DFT results

rev-vdW-DF2 run on Cr on Mo's site beside a vacancy of S in free-standing monolayer 2H-MoS2 (remark: its spin or shape changed in this method; not checked against measurements) finished: E_bind (isolated defects minus complex) for neutral pair from neutral constituents = 0.09 eV